Simulation summary

1. (100)-oriented monoclinic gallia surface, slab thickness = 12.1 Å: rSCAN calculated band gap 2.56 eV [observed: bulk Ga2O3 (β, C2/m): optical gap 4.7 eV (single crystal, (100) face, UV transmission)]
2. rocksalt germanium monotelluride, neutral tellurium vacancy, supercell of 32 atoms, under germanium-rich conditions: MACE-MPA-0 (machine-learned potential) formation energy 1.69 eV
3. Bi4Te2Se (R-3m, no. 166): r2SCAN (remark: doubtful: the k-points may have missed a band edge, or a crossing of bands) calculated widest gap near the Fermi level 0.275 eV, calculated gap between filled and empty levels 0.275 eV
4. CuAu-ordered GaAlAs2 (P-4m2), neutral Ga-on-As antisite, 32-atom cell: LDA calculated widest gap near the Fermi level 0.423 eV, calculated gap between filled and empty levels 0.000 eV